Calculated properties

Compound & Space group & Case & Method & Remark & Result \\
\hline
5-layer stack of H-MoTe2 in AbA BcB AbA BcB CaC stacking & - & registry given bottom first, anions in caps & LDA & not checked against measurements & V_2 − V_1 (mean electrostatic potential at each layer's atoms, layers numbered from the bottom) -48.9 mV; V_3 − V_2 (mean electrostatic potential at each layer's atoms, layers numbered from the bottom) 58.6 mV; V_4 − V_3 (mean electrostatic potential at each layer's atoms, layers numbered from the bottom) -64.9 mV; V_5 − V_4 (mean electrostatic potential at each layer's atoms, layers numbered from the bottom) -79.7 mV \\
α-cristobalite SiO2(101) with 4.9 single silanols per nm² & - & adsorbed product of the step O-Cu(hfac)* + HCOOH → O-Cu(O2CH)* + Hhfac (earlier: Cu(hfac)2 binds at O-H and loses hfac as Hhfac), coverage 0.61 per nm² & r2SCAN on r2SCAN+rVV10 geometries & the product may have lower forms & vacuum level with the adsorbate relative to that of the adsorbate-free surface -0.24 eV \\
tin at the coincidence interface joining Mo(110) to a graphene bilayer & - & most compressed Mo lattice site, one substitutional solute per 1.12 nm² of interface, 16:22 surface-cell coincidence, 6.2° rotation between lattices, graphene strain -0.1% / -2.6% & r2SCAN+rVV10 & not checked against measurements; an idealized interface, with no sites tried inside the graphene & segregation energy from substitutional solution in bulk molybdenum (negative when the solute is bound) 0.21 eV \\
OsSi (osmium monosilicide) & Pm-3m & freestanding 1.91 nm thick membrane with (100) surface orientation, made, thickness 13 atomic layers, two Si-terminated surfaces, T = 300 K, I ∥ [010] & PBEsol + non-self-consistent spin-orbit coupling on rescaled r2SCAN geometries & not checked against measurements; functionals differ widely on its moments; run without spin, though it may be magnetic & ballistic conductance per width G/W at -0.2 eV relative to the Fermi level 15.1 G₀/nm; ballistic conductance per width G/W at -0.1 eV relative to the Fermi level 15.7 G₀/nm; ballistic conductance per width G/W at +0.1 eV relative to the Fermi level 14.1 G₀/nm; ballistic conductance per width G/W at +0.2 eV relative to the Fermi level 11.4 G₀/nm \\
AbC CbA-derived HfSSe/ZrS$_2$ bilayer with the upper HfSSe layer translated by 5/12 of the long diagonal, S-Hf-Se from the bottom & - & sites lettered from the bottom, anions upper-case, strained to a shared lattice, AbC AcB at 1/3 & r2SCAN+rVV10 & not checked against measurements & stacking energy ΔE$_{stack}$ relative to the AbC AcB registry 7.02 meV per unit cell; distance from the top atomic plane of the lower layer to the bottom atomic plane of the upper layer 3.121 Å; electrostatic potential difference (vacuum above minus vacuum below) -11.6 mV \\
4H-SiC & P63mc & Ca on Si's site, 4H polytype, charge 0, spin 1, on the quasi-cubic site of Si, about Cs symmetry, nucleus: Si with 4 C at 1.86 to 1.91 Å, 1.86 Å from the atom with the most spin, mean of 4 alike & DD-PBE0 on HSE06 geometries & - & N↑ − N↓ in the atom's Voronoi cell 0.005 electrons \\
5-coordinated surface site of ScF$_3$ (100) & - & reaction Sc(en)* + 3 F* → Sc vacancy + ScF3(en)(g) (en = ethylenediamine) at a top Sc atom (originally bonded to 5 F), surface area of 1.62 nm² per cell & HSE06-D3(BJ)//r2SCAN+rVV10 & not checked against measurements; includes a rearrangement of the surface; the vacancy's form may be peculiar to r2SCAN+rVV10 & energy to desorb the etch product 6.16 eV \\
otherwise bare GaN(10-10) & - & reaction In(CH3)2* + H* → InCH3* + CH4(g) (elimination from an adsorbed fragment; the group's CH3 leaves with the other site's H) at two bonded surface atoms (Ga-H and N-In(CH3)2), A = 1.32 nm² per surface cell & transition-state theory on RPBE//r2SCAN+rVV10 & not checked against measurements; the surface rearranged as it relaxed & log10 of the rate coefficient for crossing the barrier, in s⁻¹, at 700 °C 2.9; log10 of the rate coefficient for crossing the barrier, in s⁻¹, at 900 °C 4.7; log10 of the rate coefficient for crossing the barrier, in s⁻¹, at 1100 °C 6.0 \\
rock-salt AlN co-doped with 4.17 at.% In and 4.17 at.% Y (cation basis) & - & fully relaxed, single Al$_{44}$In$_2$Y$_2$N$_{48}$ SQS & PBEsol & not checked against measurements & lattice constant a 4.124 Å \\
a-Ga-Zn-O (cation ratio Ga:Zn = 1:1) & - & Ga atom (bonded to 4 O at 1.83 to 1.91 Å), melt-quench model no. 5, without defects & r2SCAN with semicore states & such values missed their lab check; a learned potential made the glass & C_Q (e²qQ/h) of ⁷¹Ga 18.7 MHz \\
a-Si$_3$N$_4$ surface (4.3 NH$_2$ nm⁻², 4.3 NH nm⁻²) & - & band of the antisymmetric N-C stretch of CH3 bonded to N (mixed with the rock of CH3 bonded to N; the lower in wavenumber of 2 such; one mode per cell) at the reacting site after the step N-H* + Hf(NMe2)4 → N-Hf(NMe2)3* + HNMe2, in-plane cell area of 1.2 nm² & rev-vdW-DF2 & one small patch, and a learned potential made the glass; the product may have lower forms & avg. bond length (stretching bonds) 1.484 Å \\
N dangling bond (backed by two Si) near the interface of Si3N4 on GaN(1-100) & - & 3.4 Å into the amorphous Si3N4 from interface 2, total charge 0, reaction: N• + H2 → N-H + H & r2SCAN & one path at one site in one model; the released atom ends up bonded, not free; not checked against measurements & ΔE$_{IS}$ vs. DB⁰ + H$_2$(g) 0.45 eV \\
Sc-doped polar orthorhombic HfO$_2$ (Pca2₁) with Sc on 12.5% of cation sites and charge-compensating vacancies on 3.12% of O sites & - & Hf$_{28}$Sc$_4$O$_{62}$ SQS supercell, one configuration, matched to the polar phase's (111) plane at -2% biaxial strain, own lowest-energy orientation & HSE06 on r2SCAN+rVV10 geometries & not checked against measurements & energy above the polar Pca2_1 film -1.1 meV per formula unit \\
NbSi$_2$ (niobium disilicide) & P6$_2$22 & Mn$_{Nb}$, element-rich limits at μ$_i$ = μ$_i$(pure element) or where a vacancy formation energy reaches zero, other compounds neglected & r2SCAN & not checked against measurements & dissolution energy of Mn from bulk Mn (Nb-rich) 1.74 eV; dissolution energy of Mn from bulk Mn (Si-rich) 0.14 eV \\
ferroelectric lithium tantalate & - & F$_{O}$ & DD-RSH-CAM & this method missed its lab check & E$_c$ − ε(+1/0) 0.60 eV \\
the reaction Si2Cl6* → SiCl2SiCl3* + Cl* on Si-terminated TaSi2(10-12) precovered with 5.2 I per nm² & - & 1.53 nm² cell & harmonic transition-state theory on RPBE//rev-vdW-DF2 & the saddle has no imaginary mode on a rigid slab; may be too fast, as any rise to the separated fragments isn't counted & log10(reaction probability per collision from the gas) at 300 °C, site blocking by the layer ignored -30.1 \\
ZrSiO4 & I41/amd & interstitial P & HSE06 & a lower state may be missing; the guest may have taken a host atom's site; this method missed its lab check & highest thermodynamically stable charge state 5 e \\
monoclinic hafnium oxide & P2$_1$/c & nearest-neighbor Sn$_{Hf}$–Y$_{Hf}$ pair, ground-state structure at each charge state q & HSEsol & not checked against measurements & ε(+1/0) − E$_v$ 0.21 eV; d(E$_T$ − E$_V$)/dp, +1/0 level -3 meV/GPa; linear pressure coefficient of E$_{CBM}$ − ε(+1/0) 14 meV/GPa \\
Hf$_{0.5}$Zr$_{0.5}$O$_2$:(Al,Cl) in the polar Pca2₁ phase, 6.25% cation-site Al and 3.12% anion-site Cl & - & zero external stress, one Hf$_{15}$Zr$_{15}$Al$_2$O$_{62}$Cl$_2$ SQS supercell, one domain, index 1 for the long axis and 3 for the polar axis, pointing along P relative to fluorite & HSE06 & not checked against measurements & thin-film piezoelectric coefficient d33,f along c, substrate-clamped -5.42 pm/V \\
RuCp2 adsorbed on bare tetragonal W2N(001), of the β-Mo2N type & - & not dissociated, surface concentration 0.68E14 cm-2 & vdW-DF2 & partly dissociated, with a bond stretched by over 18%; the surface is metastable, as it has a lower form & length of the shortest adsorbate-to-surface Ru-W bond 2.46 Å \\
wurtzite AlN & P63mc & Zn on Al's site next to a vacancy of Al, charge 0, spin 1, about Cs symmetry, nucleus: Al with 4 N at 1.87 to 1.88 Å, 3.82 Å from the atom with the most spin, mean of 2 alike & HSE06 & the ground state is unsure; may be spin-contaminated; the isotropic part lacks core polarization & a$_{iso}$(²⁷Al) -14.1 MHz; ²⁷Al anisotropic hyperfine constant b (A∥ = a + 2b) 0.65 MHz \\
near-interfacial O_i defect in a heterostructure of HfO$_2$/SiO$_2$ on Si$_{0.75}$Ge$_{0.25}$(001) epitaxially strained to Si & - & 0.9 Å into the amorphous SiO2 from interface 1, the upper (001) face of Si0.75Ge0.25 against SiO2, bonded to 2 Si at charge 0, bonded to 2 Si at charge -2, Fermi level at the VBM of Si0.75Ge0.25, against O2 molecules & HISS & one site in one model; the defect moves or rebonds away from this site; not converged with the cell's size; its depth differs with its charge; not checked against measurements & formation energy of the defect with charge q = -2 -2.13 eV \\
amorphous InGaZnO4 with 6.9 OH per nm² & - & N atom (in C8H19N2Ta; bonded to C and Ta) of the adsorbed product of the step O-H* + O-Ta(NtBu)(NEt2)2* → (O)2Ta(NtBu)(NEt2)* + HNEt2 (earlier: Ta(NtBu)(NEt2)3 binds at O-H and loses NEt2 as HNEt2), coverage 0.86 per nm² & r2SCAN ΔSCF on r2SCAN+rVV10 geometries & not checked against measurements; one small patch, and a learned potential made the glass; the surface is metastable, as it has a lower form; the product may have lower forms & core-level N 1s binding-energy shift (relative to N bonded to C and Ta in gaseous Ta(NtBu)(NEt2)3) -0.77 eV; initial-state part of the N 1s shift (relative to N bonded to C and Ta in gaseous Ta(NtBu)(NEt2)3) -0.08 eV; final-state (screening) part of the N 1s shift (relative to N bonded to C and Ta in gaseous Ta(NtBu)(NEt2)3) -0.69 eV \\
amorphous indium gallium zinc oxide with an atomic ratio of In:Ga:Zn = 3:1:1 & - & O atom (neighbours Zn at 1.88 Å (which has 4 O), Zn at 1.97 Å (4 O), In at 2.09 Å (5 O)), melt-quench model no. 6, without defects, 1 eV smearing, energy calibration from the experimental ZnO peak position & r2SCAN with half a core hole & such values missed their lab check; a learned potential made the glass & leading-edge position of the O K-edge XAS at σ$_{abs}$ = 0.25 Mb 530.72 eV; center of mass of the O K-edge XAS spectrum between 528 and 548 eV 538.51 eV; position of the 1st of 4 absorption peaks at the O K edge 533.2 eV; O K-edge absorption peak energy (2nd of 4 peaks) 537.1 eV; hν at O K-edge XAS peak 3 of 4 538.5 eV; position of the 4th of 4 absorption peaks at the O K edge 540.2 eV \\